## hexagonal Li₃Nb₇O₁₉ in P6₃/m
r²SCANh results
computed bandgap energy: 3.44 eV